DFT results

Ba2GaTeSe5 (Cmc21) by r2SCAN+rVV10 -> Ga–Se nearest-neighbor distance 2.38 Å, Te–Se nearest-neighbor distance 2.61 Å, Ba–Se nearest-neighbor distance 3.22 Å
SrAsO3 (P1) by r2SCAN meta-GGA -> As 4s orbital occupancy per atom 0.9, As 4s-band center vs. VBM (occupied states) -7.35 eV, As 4p orbital occupancy per atom 1.5, As 4p-band center vs. VBM (occupied states) -3.96 eV, O 2p orbital occupancy per atom 5.1, O 2p-band center vs. VBM (occupied states) -2.46 eV
Zr2Rh2Ga (Immm) by r2SCAN meta-GGA -> density of states at the Fermi level 0.77 per eV per atom
Rb2MnFeCl6 (Immm) by r2SCAN+U+rVV10 -> Fe–Cl nearest-neighbor distance 2.46 Å, Mn–Cl nearest-neighbor distance 2.50 Å, Rb–Cl nearest-neighbor distance 3.51 Å
CrMn2InN (P4/mmm) by r2SCAN meta-GGA -> average interband ε₂ between 800 and 2500 nm 27
Ti2ZnGa (P4/mmm) by r2SCAN meta-GGA -> heat of formation -0.4 eV/atom
NaAgZrTe3 (P21/m) by HSE06 hybrid DFT -> calculated energy band gap 0.5 eV
BaPd3Rh4O12 (Im-3) by r2SCAN meta-GGA -> Ba 5p orbital occupancy per atom 5.8, occupied Ba 5p band center relative to the Fermi level -11.03 eV, Pd 4d orbital occupancy per atom 8.3, occupied Pd 4d band center relative to the Fermi level -2.54 eV, Rh 4d orbital occupancy per atom 7.2, occupied Rh 4d band center relative to the Fermi level -3.11 eV
Li2HfTiRh2Ge2 (P-4m2) by r2SCAN meta-GGA -> heat of formation -0.8 eV/atom
Mn3RuS6 (R-3) by r2SCAN meta-GGA -> calculated insulating-spin bandgap 0.84 eV
Ca2GeSi2 (C2/m) by r2SCAN meta-GGA -> calculated energy band gap 0.0 eV
LaRh2As2 (P4/nmm) by r2SCAN meta-GGA -> compression modulus 142 GPa
VNi9Sn2 (P4/mmm) by r2SCAN meta-GGA -> modulus of elasticity in shear 91.4 GPa, elastic modulus 238 GPa, Poisson ratio 0.30, mass density 9.44 g/cm^3, K 201 GPa, universal anisotropy index A^U 0.37
Fe3Al (Fm-3m) by r2SCAN meta-GGA -> ε2^inter(0.5 eV) 9.8, ε2^inter(0.75 eV) 9.7, ε2^inter(1 eV) 15, ε2^inter(1.25 eV) 17, ε2^inter(1.5 eV) 17, ε2^inter(2 eV) 20
C12H6Li2O4 (P21/c) by r2SCAN+rVV10 shifted to the HSE06 gap -> direct absorption onset at α = 1 μm⁻¹ 3.29 eV, calculated offset of the absorption onset above the band gap 0.02 eV, direct absorption onset at α = 10 μm⁻¹ 3.31 eV, direct optical absorption coefficient α at λ = 589 nm 0.00 per μm, limiting efficiency of a 0.5-micrometre-thick solar cell based on the direct absorption spectrum 2.3 %
HfCuZn2 (Cmcm) by r2SCAN meta-GGA -> Hf-5d N(EF) per eV per Hf atom 1.00, Cu-3d N(EF) per eV per Cu atom 0.085, Zn-3d N(EF) per eV per Zn atom 0.014